Ba2Pd6GeAs (space group R-3m)
functional: PBEsol
wavenumber of the lowest-lying optical phonon at the Brillouin zone centre (negative if imaginary): 42.67 1/cm

CsKCa₂As₂ (space group #99)
functional: PBEsol
theoretical band-gap energy: 1.20 eV

Cu₄In₃Bi (space group #15)
functional: r2SCAN+SOC
remark: doubtful: it includes the strain energy of another functional's geometry
total-energy difference E − E(ordered Pmm2): -1.924 meV/atom

Ca2MgCu2 (space group Immm)
functional: r2SCAN
θD from the mean sound velocity: 277.7 K

Ru₃Ag₂NiAl₂ (space group #123)
functional: PET-OMat-S (machine-learned potential)
remark: without LO-TO splitting
top zone-centre optical mode: 337 1/cm

In₆PBi₂Sb₃ (space group #8)
functional: N12
density of electronic states g(E) within roughly 0.4 eV on either side of the Fermi level: 0.106 states/eV per atom

NbMo₃S₄Se₄ (space group #187)
functional: GFN1-xTB (tight binding)
remark: doubtful: it relaxed to a cell whose proportions differ from the given one's by over 8%
density of electronic states g(E) within roughly 0.4 eV on either side of the Fermi level: 0.383 states/eV per atom

La₄PtO₈ (space group #65)
functional: r2SCAN
ρ: 7.748 g/cm^3
mean nearest-neighbour distance: 2.142 Å
a: 5.522 Å
unit-cell edge length b: 12.66 Å
unit cell dimension c: 5.388 Å
mean distance between the platinum site and the 6 closest atoms: 2.011 Å

Ca₆In₂O (space group #225), biaxial ε∥ = -1%, (110) plane
functional: LDA
density of electronic states g(E) within roughly 0.2 eV on either side of the Fermi level: 1.083 states/eV per atom

Cs2LiVI6 (space group P-3m1), +2% uniaxial strain along [0001]
functional: PBEsol+DMFT
maximum PM-phase persistent d-shell moment: 2.173 μB
largest unscreened (instantaneous) d-shell local moment: 2.428 μB

BaSrRhH₅ (space group #44), +1.2% uniaxial strain parallel to [100]
functional: MS2
harmonic mean of the directional hole effective masses: 1.857 m_0
E_strain: 0.205 meV/atom
uniaxial stress (tension positive): 0.599 GPa

AgCu2I4 (space group P-42m)
functional: r2SCAN
volume: 32.5 Å³/atom

CBrN (space group #129), P = 1.5 GPa
functional: PET-OMAD-S+D3(BJ) (machine-learned potential)
volume: 18.7 Å³/atom

Ti2V2CN3 (space group Cmmm), +3.6% uniaxial strain along [001], other dimensions held
functional: PBEsol
density of electronic states g(E) within roughly 0.2 eV on either side of the Fermi level: 0.516 states/eV per atom
E_strain: 18.04 meV/atom
uniaxial stress (tension positive): 18.02 GPa

vacancy-ordered double perovskite Rb₂PtCl₆ (space group #225)
functional: evGW0@r2SCAN
theoretical minimum vertical band gap: 4.814 eV

LaYNi₄Ga₂ (space group #187)
functional: PBEsol
single-crystal elastic constant C33: 111.4 GPa
single-crystal elastic constant C44: 26.22 GPa
Voigt-Reuss-Hill Poisson ratio ν_VRH: 0.324
vL (polycrystal): 4.419 km s⁻¹
vt (polycrystal): 2.256 km s⁻¹
θD from the mean sound velocity: 294.1 K

C₆H₁₂ (space group #14), P = 2 GPa
functional: HSE06+D3
theoretical minimum vertical band gap: 8.567 eV

Hg₂SO₄ (space group #13), biaxial ε∥ = +1.2%, (001) plane
functional: rev-vdW-DF2
E_strain: 0.719 meV/atom
direction-averaged in-plane stress σip (positive for tension): 0.757 GPa

FeRuCo₁₆ (space group #12)
functional: MACE-MPA-0 (machine-learned potential)
wavenumber of the lowest-lying optical phonon at the Brillouin zone centre (negative if imaginary): 99.43 1/cm

La₅YSe₄ (space group #87)
functional: vdW-DF-C09
remark: doubtful: it includes the strain energy of another functional's geometry
formation energy from the elements: -1.35 eV/atom

VRu₃ (space group #139)
functional: RPA@PBEsol
remark: doubtful: it includes the strain energy of another functional's geometry
formation energy from the elements: -0.07 eV/atom

Cs2ReF6 (space group P-3m1), -1.5% biaxial strain in the (0001) plane
functional: r2SCAN
a: 6.202 Å
unit cell dimension c: 5.031 Å
ρ: 5.609 g/cm^3
mean nearest-neighbour distance: 2.227 Å
minimum distance from F to its nearest neighbors: 1.975 Å
largest F–ligand distance in the first coordination shell: 1.975 Å
measured: unstrained Cs2ReF6 (trigonal, P-3m1): a = 6.32, c = 4.99 Å

Mg2Sc6O (space group Fm-3m), at 1.5 GPa
functional: MS-B86bl
density of electronic states g(E) within roughly 0.2 eV on either side of the Fermi level: 0.977 states/eV per atom

C₅H₅Cl₃Hf (space group #11), P = 1.5 GPa
functional: AM05
theoretical minimum vertical band gap: 3.851 eV